Calculated properties

Σ3(111) twin boundary in Cu with Si occupying interstitial position 1 by r2SCAN (our DFT code, relaxing) → grain boundary segregation energy per defect 0.654 eV, grain boundary energy per unit area 1.91 J/m2, excess free volume 1.99 Å, specific grain boundary resistance 0.2689 fΩ m²
a Σ3(112) grain boundary in Ir with O in hole 1 by r2SCAN (our DFT code, on a learned potential's structure) → specific grain boundary resistance 0.6518 fΩ m²
O/Zn(1 ML)/Ag(111) by PET-MAD (a learned potential) → adsorption energy of oxygen at a coverage of 1/4 ML -3.77 eV, O adsorption energy (θ = 1/4 → 1/2 ML) -3.74 eV, oxygen adsorption energy for the coverage step from 1/2 to 1 ML -2.01 eV, frequency of the oxygen vibration normal to the surface at 1/4 ML coverage 246 1/cm
Sb hopping along Si⁰-Si²⁺-O at a Si(110)/SiO2 interface, model A (entry 66: Si-Si 2.34 Å, Si-O-Si 151°) by HSE06 → formation energy referenced to the atom in crystalline Si 4.08 eV, ΔE of the hop 1.04 eV, migration barrier 1.07 eV
Si hopping along Si⁰-Si¹⁺-O at a Si(111)/SiO2 interface, model A (entry 18: Si-Si 2.39 Å, Si-O-Si 135°) at -2.0% strain by HSE06 (VASP, on relaxed structures, arrangements: 3, mesh: 4, test path: True) → formation energy referenced to the atom in crystalline Si 3.53 eV, migration barrier 0.352 eV
a-SiO2 model E O migration step at site 110 (path O-Si(IV)-O, Si-O-Si 143°/160°, total charge -1) by PET-MAD (a learned potential) → ΔE_f referenced to the atom in the Si crystal and the host at the same charge q 4.86 eV, ΔE of the hop -0.213 eV
Cu Σ5(100) twist boundary with V_Cu at the loose site and V_Cu at the tight site by r²SCAN → grain boundary segregation energy per defect -0.512 eV, grain boundary energy per unit area 1.49 J/m2, excess free volume 0.635 Å, specific grain boundary resistance 0.2234 fΩ m²
O2 on an O-precovered, Ir(111)-supported Pt monolayer (3/8 ML O, adjacent to the pair) by BEEF-vdW (VASP) → ΔE‡(O2 dissociation) 0.79 eV, dissociative ΔE_ads of O2 0.735 eV, work function before O2 adsorption 6.45 eV
Ga for Ge in the film (site 6, with 3 Ti, 1 Ge and 2 Si as neighbours) at a contact of amorphous Ti0.33(Si,Ge)0.67 on Si0.5Ge0.5, sample 3 by PET-MAD (a learned potential, unrelaxed) → ΔE_seg (bulk reference) -0.0703 eV
oxygen on a monolayer of Tc on Ir(111) at +4.5% strain by the mean of r2SCAN and BEEF-vdW → adsorption energy of oxygen at a coverage of 1/4 ML -4.02 eV, O adsorption energy (θ = 1/4 → 1/2 ML) -3.65 eV, oxygen adsorption energy for the coverage step from 1/2 to 1 ML -3.17 eV, Δφ(θ = 1/4 ML) 0.02 eV, frequency of the oxygen vibration normal to the surface at 1/4 ML coverage 462 1/cm, energy of surface–subsurface layer interchange in the presence of chemisorbed O 0.36 eV per atom
a Σ9(114) grain boundary in Mo, second form, with S in hole 2 by r2SCAN (CP2K, on a learned potential's structure) → specific grain boundary resistance 1.213 fΩ m²
C-for-Ge substitution at plane 4, site 3 (2 Ge + 2 Si coordination) in a-Ti0.50(Si,Ge)0.50-on-Si0.5Ge0.5 contact sample 1 by HSE06+SOC → ΔE_seg (bulk reference) 0.0755 eV, electron SBH shift 0.061 eV
B-on-Si defect in atomic layer 4 (site 1, next to 4 Si atoms) of the Si/amorphous Ti0.50Si0.50 junction, sample 6 by r2SCAN (VASP, relaxed, k points: 4) → ΔE_seg (bulk reference) -0.679 eV, electron SBH shift 0.696 eV, added volume ΔV from the dopant -10.7 Å^3
a Σ11(332) grain boundary in Cu with O in hole 2 and S for its tight atom by PET-MAD (a learned potential) → grain boundary segregation energy per defect -0.341 eV, grain boundary energy per unit area 0.404 J/m2, excess free volume 0.962 Å
the insertion of SiCl(CH3) into H3CH2Si-F by OrbMol (a learned potential, on PBE0 structures) → E(separated reactants) − E(complex) 25.29 kJ mol⁻¹, energy of the insertion transition state relative to the free reactants 25.53 kJ mol⁻¹, E(products) − E(reactants) -177.13 kJ mol⁻¹
As substituting for Si in plane 5 (site 3, 4 Si neighbors) at the a-Ti0.50Si0.50/Si interface, wide sample 1 by a tunnelling model on r2SCAN (VASP, relaxed) → log10 of the specific contact resistivity in Ω·cm² -9.49